Calculated properties

1. monoclinic ZnSnSeTe (Pm): DFT-r2SCAN V/N 30.8 Å3/atom
2. SnGe3S2Se2 (R3m), -1% biaxial strain in the (0001) plane: PET-OMat-S (machine-learned potential) V/N 23.6 Å3/atom